Calculated properties

formula  case  functional  remark  maximum total ionisation cross section by electron impact [Å²]
gaseous BMe(OH2)  name: aqua(methyl)boron  binary-encounter-Bethe (BEB) theory on Hartree-Fock orbitals with an ωB97M-V threshold  this method missed its lab check  7.37